DFT results

## LaY3Te4F4 (space group P2/m)
HSE06 results
highest zone-center phonon frequency of the computed cell: 394.6 cm⁻¹